First-principles data

rubidium europium sulfide (RbEuS2) (R-3m), (01-18) surface by DFT-r2SCAN => specific surface energy 0.5 J m⁻²
cubic zirconium oxide sulfide, (110) surface by r2SCAN+rVV10 => specific surface energy 1.2 J m⁻²